First-principles data

| Compound | Space group | Case | Method | Remark | Result |
|---|---|---|---|---|---|
| α-cristobalite SiO$_2$(101) (Si-H density 4.9 nm⁻²) | - | surface Si atom (bonded to 3 O, and to O of the adsorbate; 0.5 Å below the adsorbate-free surface's top heavy atom) beside reacted acetic acid (turned into C2H5O2 (with H from the slab, on Si)), at a coverage of 0.61/nm² | r2SCAN ΔSCF on r2SCAN+rVV10 geometries | its lab check passed, but had no case like this; other products may be lower | Si 2p3/2 core ionization energy (relative to the vacuum level of the surface with no adsorbate, calibrated using one experimental peak) 108.17 eV; XPS chemical shift of Si 2p3/2 from the substrate component -0.20 eV; Si 2p3/2 core-level shift excluding final-state screening, relative to the same line of the substrate -0.19 eV; final-state (screening) contribution to the Si 2p3/2 binding energy shift from the substrate line -0.01 eV |
| bare AlN(10-10) | - | surface N atom (bonded to 3 Al, and to Si of the adsorbate; 0.1 Å above the adsorbate-free surface's top heavy atom; one of 2 alike) beside reacted trisilylamine (split into H7NSi3 (on N) and 2 × H (on Al)), coverage 1.08 per nm² | r2SCAN ΔSCF on r2SCAN+rVV10 geometries | its lab check passed, but had no case like this; other products may be lower | N 1s core ionization energy (relative to the vacuum level of the surface with no adsorbate, calibrated using one experimental peak) 402.17 eV; XPS chemical shift of N 1s from the substrate component 1.06 eV; N 1s core-level shift excluding final-state screening, relative to the same line of the substrate 0.82 eV; final-state (screening) contribution to the N 1s binding energy shift from the substrate line 0.24 eV |
| corundum (Al$_2$O$_3$) | - | technetium at the aluminum position (TcAl), charge -1, spin 1/2, about C3 symmetry, nucleus: Al with 6 O at 1.87 to 1.98 Å, 2.65 Å from the atom with the most spin | DD-PBE0 on HSE06 geometries | - | ²⁷Al nuclear quadrupole coupling constant (NQCC) 2.49 MHz; atomic spin population (Voronoi partitioning) 0.006 electrons |
| a Si vacancy with added 2 H near the interface of Si3N4 on Si(001) | - | 1.2 Å into the Si from interface 1 | r2SCAN | one site in one model; this method missed its lab check | N-H bond distance, charge state 0 1.031 Å; harmonic N–H stretching wavenumber in charge state 0 3120 cm^-1; anharmonic nitrogen-hydrogen stretching wavenumber, charge 0 2849 cm^-1; harmonic N–²H stretching frequency, charge state 0 2280 cm^-1; anharmonic N–D stretching-mode wavenumber (q = 0) 2137 cm^-1 |
| non-crystalline In-Zn oxide of metal composition In:Zn = 2:1 | - | O atom (bonded to 4 In; 3.00 Å from the defect) at interstitial H (charge -1; as a hydroxyl; nearest metals In at 2.6 Å, In at 2.8 Å, In at 2.8 Å, In at 2.8 Å and In at 3.2 Å) | HSE06 on r2SCAN geometries | such values missed their lab check; a learned potential made the glass; it may ionize in a larger cell; metals trap two of the electrons, and in HSE06 such forms are almost never as stable as charge +1; includes a lasting rearrangement of the glass | ¹⁷O quadrupole coupling constant (C_Q) 1.96 MHz |
| bare Al(111) surface | - | W atom (in C6O5W; bonded to 6 C, and to Al of the surface) of reacted W(CO)6 (split into C6O5W (on Al) and O (on Al)), at a coverage of 0.91/nm² | r2SCAN ΔSCF on r2SCAN+rVV10 geometries | its lab check passed, but had no case like this; its calibration, in a metal, may not carry over; other products may be lower; less sure for a transition metal in a compound | W 4f7/2 BE (vs. E$_F$, one-point calibration to experiment) 31.36 eV |
| added Ir atom in a-AlN | - | E$_F$ at midgap | PBEsol on r2SCAN geometries | not checked against measurements; a learned potential made the glass | energetically favored charge state 0.00 e |
| reaction 59/6 NiAl(s) + Ni(dmap)2(g) → 13/6 Ni5Al3(s) + 2/3 Al2O3(s) + 2 AlN(s) + 4 C(s) + 6 CH4(g) | - | dmap: 1-dimethylamino-2-propoxide | rev-vdW-DF2 | this method missed its lab check, putting depositions too far uphill | electronic energy of reaction -13.18 eV; ΔG at 200 °C with each gas at 1 bar -16.65 eV; ΔG at 300 °C with each gas at 1 bar -17.25 eV; ΔG at 400 °C with each gas at 1 bar -17.84 eV |
| alpha-GaN | - | cadmium at the gallium position neighboring cadmium at the gallium position (CdGa–CdGa), charge -1, spin 1/2, about Cs symmetry, nucleus: Cd with 4 N at 2.15 to 2.19 Å, part of the defect, 2.19 Å from the atom with the most spin, the higher in isotropic coupling's size of 2 such | HSE06 | the isotropic part lacks core polarization | A$_{iso}$(¹¹¹Cd) 258 MHz; axial hyperfine parameter b of ¹¹¹Cd (defined by A∥ = a + 2b) -29.7 MHz |
| ZrO$_2$(100) thin-film capacitor (tetragonal P42/nmc phase, Ni(001) electrodes, short-circuited) | - | 8-cation-layer film on the polar-phase lattice, indexed pseudocubically, 4-fold axis in the plane parallel to the polar phase's long axis, fcc Ni coherently strained to the film, sharp interfaces, monodomain | RPBE on r2SCAN+rVV10 geometries | not checked against measurements | energy difference ΔE with respect to the equivalent polar-film capacitor 60 meV per formula unit; combined interface and field term in the energy relative to the polar-film capacitor 0.17 J/m2 |
| ferroelectric orthorhombic HfO$_2$ | - | aluminum at the hafnium position neighboring fluorine at the oxygen position (AlHf–FO), charge +1, spin 1/2, on the O site with 3 Hf at a mean 2.10 Å, about C1 symmetry, nucleus: O with 1 Al at 1.89 Å and 2 Hf at 2.30 to 2.55 Å, with the most spin | DD-PBE0 on HSE06 geometries | a lower, rearranged state exists; the electron may be partly the host's own | ¹⁷O A$_{iso}$ -48.4 MHz; anisotropic part b of the ¹⁷O hyperfine interaction (A∥ = a$_{iso}$ + 2b) -103 MHz; eQV_zz/h at the ¹⁷O nucleus -10.4 MHz; atomic spin population (Voronoi partitioning) 0.661 electrons |
| diamond cubic Si | - | sulfur on a lattice site neighboring selenium on a lattice site (SSi–SeSi), charge 0, C3v symmetry, atom: the defect's S, with 3 Si as neighbours | RPBE at r2SCAN's lattice | - | highest single-atom vibrational wavenumber in a 64-site cell with one k-point and all other atoms frozen 280 cm^-1 |
| initially bare wurtzite ZnO(10-10), after adsorbing 11.9 H per nm² | - | removal of one surface atom as H2O(g), 1.34 nm² cell | rev-vdW-DF2//r2SCAN+rVV10 | not checked against measurements; a rebuilt layer, which a real surface needn't reach; an upper bound | minimum removal energy over the sites sampled, any ligands coming from the surface 1.72 eV |
| Si2N2O | Cmc21 | Al on Si's site next to P on Si's site, charge -1, spin 1/2, about C1 symmetry, nucleus: O with 1 P at 1.61 Å and 1 Al at 1.78 Å, 1.61 Å from the atom with the most spin | DD-PBE0 on HSE06 geometries | this charge is never the stable one | ¹⁷O A$_{iso}$ -86.9 MHz; anisotropic part b of the ¹⁷O hyperfine interaction (A∥ = a$_{iso}$ + 2b) -32.8 MHz; eQV_zz/h at the ¹⁷O nucleus -4.91 MHz; atomic spin population (Voronoi partitioning) 0.187 electrons |
| hydroxylated m-ZrO$_2$($\bar{1}$11) slab carrying 4.5 bridging OH groups per square nanometre | - | reaction O-Zr(NEt2)3* + H2O → O-Zr(NEt2)2(OH)* + HNEt2 (co-reactant's ligand exchange; following O-H* + Zr(NEt2)4 → O-Zr(NEt2)3* + HNEt2; the grafted Zr is bonded to two O of the surface), 1.33 nm² supercell | RPBE//r2SCAN+rVV10 | r2SCAN+rVV10 missed its lab check on barriers; other bonds change too; the barrier may be largely the molecule's release from another site | reverse barrier from the adsorbed products 0.87 eV |
| a-InGaZnO (In:Ga:Zn = 2:1:3) | - | O atom (bonded to 4 Zn; 3.41 Å from the defect) at an O vacancy (charge 0; the missing O was bonded to 2 In and 1 Zn; nearest metals In at 1.7 Å, In at 2.2 Å, Zn at 2.4 Å, In at 3.0 Å and In at 3.1 Å) | r2SCAN | not checked against measurements; a learned potential made the glass; with the core hole its sign may differ | O 1s binding energy shift without final-state effects, relative to the O average in the defect-free film -0.39 eV; O 1s BE shift (initial state only, same atom, defective minus pristine) 0.12 eV |
| Si$_{0.5}$Ge$_{0.5}$ (001) 2x1, clean, fully strained to Si, in-plane strain −2.0% | - | reaction BH3(g) → BH2* + H* (dissociative adsorption; BH2 goes to the Ge atom and H to the Si atom) at the two atoms of one dimer (bare Si and bare Ge), 2.36 nm² surface cell | r2SCAN+rVV10 | not checked against measurements; one random arrangement of the alloy; other bonds change too | reaction energy from separated reactants to product -1.86 eV |
| polar o-ZrO$_2$ co-doped on the cation sublattice with La (9.38%) and V (9.38%) | - | stress-free, one Zr$_{26}$La$_3$V$_3$O$_{64}$ SQS, homogeneous ferroelectric reversal, oxygen shifting across the cation planes via the Pbcm phase | r2SCAN | not checked against measurements; the polar phase is strongly distorted | polarisation switching barrier 115.0 meV per formula unit; end-point energy difference of the switching path (final minus initial) at fixed dopant arrangement 18.2 meV per formula unit; spontaneous polarization P$_s$ (half the switched charge along c) 86.6 μC cm⁻² |
| polar o-HfO$_2$ co-doped on the cation sublattice with La (6.25%) and V (6.25%) | - | at zero stress, one Hf$_{28}$La$_2$V$_2$O$_{64}$ SQS realization, spatially uniform switching, roles of polar and spacer layers exchanged | PBEsol | not checked against measurements | end-point energy difference of the switching path (final minus initial) at fixed dopant arrangement 5.8 meV per formula unit; spontaneous polarization P$_s$ (half the switched charge along c) 44.6 μC cm⁻² |
| amorphous In-Ga oxide (In:Ga = 2:1) | - | O atom (bonded to 4 In; 3.71 Å from the defect) at an O vacancy (charge +2; the missing O was bonded to 2 In and 1 Ga; nearest metals Ga at 1.9 Å, In at 2.5 Å, In at 2.8 Å, In at 3.2 Å and In at 3.6 Å) | LAK on r2SCAN geometries | such values missed their lab check; a learned potential made the glass; includes a lasting rearrangement of the glass | ¹⁷O quadrupole coupling constant (C_Q) 2.23 MHz |
| amorphous In-Ga-Zn oxide (In:Ga:Zn = 3:2:1) | - | O atom (bonded to 2 In, 1 Ga and 1 Zn; 3.97 Å from the defect) at interstitial H (charge -1; as a hydroxyl; nearest metals Ga at 2.5 Å, Ga at 2.6 Å, Ga at 2.6 Å, In at 2.8 Å and In at 2.8 Å) | r2SCAN | not checked against measurements; a learned potential made the glass; it may ionize in a larger cell; metals trap two of the electrons, and in HSE06 such forms are almost never as stable as charge +1; includes a lasting rearrangement of the glass; without the cell's charged background, about 0.2 eV higher per unit of positive charge; with the core hole its sign may differ | O 1s binding energy shift without final-state effects, relative to the O average in the defect-free film 0.20 eV; O 1s BE shift (initial state only, same atom, defective minus pristine) 0.22 eV |
| gaseous BMe2(OH2) | - | name: aquadimethylboron | binary-encounter-Bethe (BEB) theory on G0W0 levels//ωB97X-D3(BJ) | not checked against measurements | incident electron energy at maximum ionization cross section 70 eV |
| IrAl | Pm-3m | I trapped at a vacancy of Ir, I next to 8 Al and 6 Ir | r2SCAN | not checked against measurements; the real crystal is probably full of vacancies, unlike this ideal one; the small cell strains the interstitial, raising its energy | ZPE-uncorrected E$_{bind}$(I_i–vacancy) with attraction taken as positive 6.35 eV; interstitial I–vacancy binding energy including zero-point energy (positive = attractive) 6.36 eV |
| bare Co(0001) surface | - | C atom (bonded to H and 2 C, and to Co of the surface) of intact adsorbed MgCp2, at a coverage of 1.19/nm² | RPBE ΔSCF on r2SCAN+rVV10 geometries | not checked against measurements; partly dissociated, with a bond stretched by over 18%; at best metastable, as a reacted form is lower | core-level C 1s binding-energy shift (relative to C bonded to H, 2 C and Mg in gaseous MgCp2, after adding the adsorbate-free surface's work function) -0.66 eV |